Simulation summary

transition-state theory on optB88-vdW//r²SCAN+rVV10 gives the reaction MoO2Br* + H2 → MoHO2* + HBr on methylated amorphous SiO2 (a model of SiOCH), with 2.8 Si-CH3 and 1.4 OH per nm², carrying the product of O-H* + MoO2Br2 → O-MoO2Br* + HBr (1.45 nm² cell, gas at 10 Pa) (remark: not checked against measurements; one patch of a glass that a learned potential made; the slab may have a lower form) a log10 of the net rate per site in s⁻¹, ignoring competing reactions (150 °C) of -15.1, a log10 of the net rate per site in s⁻¹, ignoring competing reactions (250 °C) of -11.7, a log10 of the net rate per site in s⁻¹, ignoring competing reactions (350 °C) of -9.5 and a log10 of the net rate per site in s⁻¹, ignoring competing reactions (450 °C) of -7.8.
transition-state theory on optB88-vdW//r²SCAN+rVV10 gives the reaction [C5H7O2]* + HfCp2Me2 → Me* + [C5H7O2]Hf(C5H5)2Me* (HfCp2Me2 = bis(cyclopentadienyl)dimethylhafnium) at a full inhibitor layer of acetylacetone (enol) (bound by Hacac → C5H7O2* + ½ H2; 2.7 per nm²) on bare W(110) (1.48 nm² cell, gas at 10 Pa) (remark: not checked against measurements; an unconfirmed saddle; with estimated vibrations) a log10 of the net rate per site in s⁻¹, ignoring competing reactions (150 °C) of -20.7, a log10 of the net rate per site in s⁻¹, ignoring competing reactions (250 °C) of -17.5 and a log10 of the net rate per site in s⁻¹, ignoring competing reactions (350 °C) of -15.6.
transition-state theory on rev-vdW-DF2//r²SCAN+rVV10 gives the reaction Si-H* + Hf(NEtMe)4 → Si-Hf(NEtMe)3* + HNEtMe (Hf(NEtMe)4 = tetrakis(ethylmethylamido)hafnium) on H-terminated Si(100)-(2×1), one H per surface dimer atom (1.18 nm² cell, gas at 10 Pa) (remark: this method missed its lab check on sticking probabilities; crowded by its periodic images) a log10 of the net rate per site in s⁻¹, ignoring competing reactions (150 °C) of -3.3, a log10 of the net rate per site in s⁻¹, ignoring competing reactions (250 °C) of -3.6, a log10 of the net rate per site in s⁻¹, ignoring competing reactions (350 °C) of -3.8 and a log10 of the net rate per site in s⁻¹, ignoring competing reactions (450 °C) of -3.9.
transition-state theory on r²SCAN+rVV10 predicts that the reaction SiMe3(NMe2) → SiMe3* + NMe2* (SiMe3(NMe2) = (dimethylamino)trimethylsilane) on 0.25 ML O(hcp)/Ru(0001) in the (2×2) phase (1.01 nm² cell, gas at 10 Pa) (remark: this method missed its lab check on sticking probabilities; a higher saddle may lie on the way; with estimated vibrations) has a log10 of the net rate per site in s⁻¹, ignoring competing reactions (150 °C) of 3.8, a log10 of the net rate per site in s⁻¹, ignoring competing reactions (250 °C) of 2.6, a log10 of the net rate per site in s⁻¹, ignoring competing reactions (350 °C) of 1.7 and a log10 of the net rate per site in s⁻¹, ignoring competing reactions (450 °C) of 0.6.
transition-state theory on rev-vdW-DF2//r²SCAN+rVV10 predicts that the reaction C2H5O* + H2 → C2H6O + H* at a full inhibitor layer of iodoethane (bound by EtI + H* → C2H5* + HI; 4.5 per nm²) on amorphous Al₂O₃ with 7.2 OH/nm² (1.11 nm² cell, gas at 10 Pa) (remark: r2SCAN+rVV10 missed its lab check on layers' densities and losses; a lower path may exist; one patch of a glass that a learned potential made; the slab has a lower form) has a log10 of the net rate per site in s⁻¹, ignoring competing reactions (150 °C) of -17.6, a log10 of the net rate per site in s⁻¹, ignoring competing reactions (250 °C) of -13.9, a log10 of the net rate per site in s⁻¹, ignoring competing reactions (350 °C) of -11.3 and a log10 of the net rate per site in s⁻¹, ignoring competing reactions (450 °C) of -9.5.
transition-state theory on r²SCAN+rVV10 predicts that the reaction Ru(tmm)(CO)3 → C7H5O3Ru* + H* (by C-H scission, with the H going to the surface's N; Ru(tmm)(CO)3 = tricarbonyl(trimethylenemethane)ruthenium) on pristine TiN(100) (1.16 nm² cell, gas at 10 Pa) (remark: this method missed its lab check on sticking probabilities; the product can fall back, so it assumes a further step that takes 1 s; with estimated vibrations) has a log10 of the net rate per site in s⁻¹, ignoring competing reactions (150 °C) of -20.0, a log10 of the net rate per site in s⁻¹, ignoring competing reactions (250 °C) of -17.2, a log10 of the net rate per site in s⁻¹, ignoring competing reactions (350 °C) of -16.9 and a log10 of the net rate per site in s⁻¹, ignoring competing reactions (450 °C) of -16.7.
transition-state theory on r²SCAN+rVV10 predicts that the reaction Ru(tmm)(CO)3 → Ru(tmm)(CO)2* + CO* (Ru(tmm)(CO)3 = tricarbonyl(trimethylenemethane)ruthenium) at a full inhibitor layer of 3-hexyne (bound by hexyne → C6H9* + ½ H2; 3.4 per nm²) on bare Co(0001) (1.47 nm² cell, gas at 10 Pa) (remark: not checked against measurements; from a constrained structure, not a true saddle; the top may be a constrained point on the way into the layer; with estimated vibrations) has a log10 of the net rate per site in s⁻¹, ignoring competing reactions (150 °C) of -25.8, a log10 of the net rate per site in s⁻¹, ignoring competing reactions (250 °C) of -21.4 and a log10 of the net rate per site in s⁻¹, ignoring competing reactions (350 °C) of -18.3.
transition-state theory on optB88-vdW//r²SCAN+rVV10 gives the reaction MoCl5 → MoCl4* + Cl* at a full inhibitor layer of trimethylamine (bound by NMe3 → C3H8N* + ½ H2; 3.3 per nm²) on Mo(110) (clean surface) (1.54 nm² cell, gas at 10 Pa) (remark: not checked against measurements; the inhibitors move aside, over an unknown barrier; the product can fall back, so it assumes a further step that takes 1 s; with estimated vibrations) a log10 of the net rate per site in s⁻¹, ignoring competing reactions (250 °C) of 1.8, a log10 of the net rate per site in s⁻¹, ignoring competing reactions (400 °C) of 1.4 and a log10 of the net rate per site in s⁻¹, ignoring competing reactions (550 °C) of 1.1.
transition-state theory on ωB97M-V//r²SCAN+rVV10 gives the reaction C6H13S* + H2O → HexSH + OH* at a full inhibitor layer of hexanethiol (bound by HexSH + OH* → C6H13S* + H2O; 4.2 per nm²) on amorphous HfO₂ with 6.7 OH/nm² (1.19 nm² cell, gas at 10 Pa) (remark: r2SCAN+rVV10 missed its lab check on layers' densities and losses; one patch of a glass that a learned potential made; the loss may only thin the layer) a log10 of the net rate per site in s⁻¹, ignoring competing reactions (150 °C) of -3.2, a log10 of the net rate per site in s⁻¹, ignoring competing reactions (250 °C) of -2.3, a log10 of the net rate per site in s⁻¹, ignoring competing reactions (350 °C) of -1.7 and a log10 of the net rate per site in s⁻¹, ignoring competing reactions (450 °C) of -1.2.
transition-state theory on HSE06-D3(BJ)//r²SCAN+rVV10 predicts that the reaction N-H* + SiH2I2 → N-SiH2I* + HI on amorphous Si₃N₄ with 4.3 NH₂ and 4.3 NH per 100 Å² of surface (1.16 nm² cell, gas at 10 Pa) (remark: r2SCAN+rVV10 missed its lab check on sticking probabilities; its edge-sharing tetrahedra may be unusually reactive; one patch of a glass that a learned potential made; the adsorbed by-product has given its proton to another atom; the adsorbed molecule has a nearly broken bond; the slab has a lower form) has a log10 of the net rate per site in s⁻¹, ignoring competing reactions (150 °C) of 4.2, a log10 of the net rate per site in s⁻¹, ignoring competing reactions (250 °C) of 4.1, a log10 of the net rate per site in s⁻¹, ignoring competing reactions (350 °C) of 3.9 and a log10 of the net rate per site in s⁻¹, ignoring competing reactions (450 °C) of 3.4.
transition-state theory on rev-vdW-DF2//r²SCAN+rVV10 gives the reaction [C6H6N]* + HfCp2Cl2 → Cl* + [C6H6N]Hf(C5H5)2Cl (HfCp2Cl2 = dichlorobis(cyclopentadienyl)hafnium) at a full inhibitor layer of aniline (bound by aniline → C6H6N* + ½ H2; 5.4 per nm²) on Cu(111) (clean surface) (1.48 nm² cell, gas at 10 Pa) (remark: not checked against measurements; a higher saddle may lie on the way; a surface atom is drawn up, over an unknown barrier; an inhibitor lifts off the surface, over an unknown barrier; an unconfirmed saddle; with estimated vibrations) a log10 of the net rate per site in s⁻¹, ignoring competing reactions (150 °C) of -18.2, a log10 of the net rate per site in s⁻¹, ignoring competing reactions (250 °C) of -15.0 and a log10 of the net rate per site in s⁻¹, ignoring competing reactions (350 °C) of -12.8.
transition-state theory on optB88-vdW//r²SCAN+rVV10 gives the reaction Ru(dmbd)(CO)3 → Ru(dmbd)(CO)2* + CO (Ru(dmbd)(CO)3 = tricarbonyl(2,3-dimethylbutadiene)ruthenium) on amorphous Ta₂O₅ with 4.7 OH/nm² (1.27 nm² cell, gas at 10 Pa) (remark: r2SCAN+rVV10 missed its lab check on sticking probabilities; one patch of a glass that a learned potential made; other bonds change too; the slab has a lower form) a log10 of the net rate per site in s⁻¹, ignoring competing reactions (150 °C) of -6.5, a log10 of the net rate per site in s⁻¹, ignoring competing reactions (250 °C) of -5.0, a log10 of the net rate per site in s⁻¹, ignoring competing reactions (350 °C) of -4.4 and a log10 of the net rate per site in s⁻¹, ignoring competing reactions (450 °C) of -3.8.
transition-state theory on r²SCAN+rVV10 predicts that the reaction O-H* + MoCl5 → O-MoCl4* + HCl at a full inhibitor layer of (dimethylamino)trimethylsilane (bound by SiMe3(NMe2) + H* → SiC3H9* + C2H7N; 2.7 per nm²) on amorphous WO3 with 4.1 OH per nm² (a model of tungsten's native oxide) (1.46 nm² cell, gas at 10 Pa) (remark: not checked against measurements; a product has no bond to the surface, and might desorb; a surface atom is drawn up, over an unknown barrier; from a constrained structure, not a true saddle; its electronic state is in doubt; may be too low, as electrons probably enter the slab's coarsely sampled conduction band; one patch of a glass that a learned potential made; the true top may be higher; with estimated vibrations) has a log10 of the net rate per site in s⁻¹, ignoring competing reactions (250 °C) of -20.2, a log10 of the net rate per site in s⁻¹, ignoring competing reactions (400 °C) of -15.8 and a log10 of the net rate per site in s⁻¹, ignoring competing reactions (550 °C) of -12.9.
transition-state theory on HSE06-D3(BJ)//r²SCAN+rVV10 predicts that the reaction [C4H9O3P]H* + Ru(EtCp)2 → [C4H9O3P]Ru(EtCp)* + EtCpH (Ru(EtCp)2 = bis(ethylcyclopentadienyl)ruthenium) at a full inhibitor layer of butylphosphonic acid (bound by BuPO3H2 + OH* → PC4H10O3* + H2O; 5.6 per nm²) on Cu2O(100) with 5.6 bridging OH per nm² (a model of copper's native oxide) (1.43 nm² cell, gas at 10 Pa) (remark: not checked against measurements; a surface atom is drawn up, over an unknown barrier; crowded by its periodic images; from a constrained structure, not a true saddle; the final products' energy is unknown; with estimated vibrations) has a log10 of the net rate per site in s⁻¹, ignoring competing reactions (150 °C) of -96.8, a log10 of the net rate per site in s⁻¹, ignoring competing reactions (250 °C) of -78.4 and a log10 of the net rate per site in s⁻¹, ignoring competing reactions (350 °C) of -65.8.
transition-state theory on HSE06-D3(BJ)//r²SCAN+rVV10 gives the reaction O-[C5H13O2Si]* + Hf(NMe2)4 → O-Hf(NMe2)3* + [C5H13O2Si]NMe2* (Hf(NMe2)4 = tetrakis(dimethylamido)hafnium) at a full inhibitor layer of trimethoxy(propyl)silane (bound by Si(nPr)(OMe)3 + H* → SiC5H13O2* + CH4O; 2.0 per nm²), less one molecule per cell, on amorphous TiO₂ with 4.1 OH/nm² (1.46 nm² cell, gas at 10 Pa) (remark: not checked against measurements; an unconfirmed saddle; one patch of a glass that a learned potential made; other bonds change too; the product can fall back, so it assumes a further step that takes 1 s; with estimated vibrations) a log10 of the net rate per site in s⁻¹, ignoring competing reactions (150 °C) of -12.5, a log10 of the net rate per site in s⁻¹, ignoring competing reactions (250 °C) of -13.0 and a log10 of the net rate per site in s⁻¹, ignoring competing reactions (350 °C) of -13.9.
transition-state theory on r²SCAN+rVV10 gives the reaction O-H* + MoCl5 → O-MoCl4* + HCl at a full inhibitor layer of ethanol (bound by EtOH + OH* → C2H5O* + H2O; 3.4 per nm²), less one molecule per cell, on amorphous MoO₃ with 4.1 × 10¹⁴ OH/cm² (model of Mo native oxide) (1.46 nm² cell, gas at 10 Pa) (remark: not checked against measurements; a structure isn't fully relaxed; from a constrained structure, not a true saddle; its electronic state is in doubt; one patch of a glass that a learned potential made; the separated products may be too high; the top may be a constrained point on the way into the layer; with estimated vibrations) a log10 of the net rate per site in s⁻¹, ignoring competing reactions (250 °C) of 4.1, a log10 of the net rate per site in s⁻¹, ignoring competing reactions (400 °C) of 4.0 and a log10 of the net rate per site in s⁻¹, ignoring competing reactions (550 °C) of 3.7.